Computed values

crystal & space group & system & method & remark & result \\
\hline
NiRuSc2 & Fm-3m & (110) surface plane, d_slab = 8.9 Å & HSE06 hybrid DFT & doubtful: it includes the strain energy of another functional's geometry & surface energy 1.9 J/m² \\
Al2N8Sn3Zn3 & P-4 & Ge_Al (site 2 of 2), 1 of 4 replaced & GGA-PBEsol & - & calculated widest gap near the Fermi level 0.499 eV; calculated gap between filled and empty levels 0.000 eV \\
ordered GeMgSe0.5STe0.5 & Cm & - & HSE06 hybrid DFT & - & energy of formation -0.7 eV per atom \\
YAg2Si2 & I4/mmm & - & r2SCAN meta-GGA & - & density of states within about 0.4 eV of the Fermi level 0.218 states/eV per atom \\
ordered Hg0.5Zn0.5C2N2Se2 & P1 & V_C (q = 0), 28-atom supercell, referenced to the pure elements & GGA-PBEsol & doubtful: it relaxed to a cell whose proportions differ from the given one's by over 8% & defect formation energy 2.0 eV \\
Al4CoCu2 & C2/m & Ni_Cu, 1 of 10 replaced & r2SCAN meta-GGA & - & lattice constant a 8.352 Å; lattice constant b 2.772 Å; lattice constant c 7.946 Å; mean distance from the doped site to its 12 nearest neighbours 2.643 Å; change in volume per atom -0.642 % \\
AuI4K5 & I4/mmm & (110) surface plane, d_slab = 13.9 Å & GGA-PBEsol & - & surface energy 0.1 J/m² \\
BaInPd & P-62m & (10-10) surface plane, d_slab = 20.1 Å & HSE06 hybrid DFT & - & density of states within about 0.2 eV of the Fermi level 0.423 states/eV per atom \\
BiO3Sc & Pnma & (100) surface plane, d_slab = 5.8 Å & DFT-LDA & doubtful: it includes the strain energy of another functional's geometry & surface energy 1.2 J/m² \\
Pd2SnTi2 & R-3m & (0001) surface plane, d_slab = 9.5 Å & WC & - & net moment 0.1 μB per atom \\
CsCl-type CoSc & - & W_Sc, 1 of 16 replaced & r2SCAN meta-GGA & doubtful: the moment doesn't fit the electron count, so bands are partly filled on this k-mesh & net spin moment of the cell 4.795 μB; largest spin moment on one atom 1.093 μB \\
Cu3TiZn4 & P4/mmm & Mn_Cu (site 2 of 3), 1 of 12 replaced & BEEF-vdW & - & density of states within about 0.4 eV of the Fermi level 0.462 states/eV per atom \\
La2YPt2 & P4/mbm & neutral La interstitial, 30-atom cell, from the pure elements & vdW-DF-C09 & doubtful: it includes the strain energy of another functional's geometry & defect formation energy 2.6 eV \\
CdPbS2 & C2/m & - & HSE06 hybrid DFT & - & calculated band gap 1.3 eV \\
IrPZr & P31m & Ni_Ir, 1 of 9 replaced & r2SCAN meta-GGA & - & density of states within about 0.4 eV of the Fermi level 0.472 states/eV per atom \\
ordered Cd0.75Zn0.25S0.25Se0.75 & Pm & Zn_Cd (q = 0) (site 3 of 3), 32-atom supercell, referenced to the pure elements & PET-OMAD-S (machine-learned potential) & - & defect formation energy -0.1 eV \\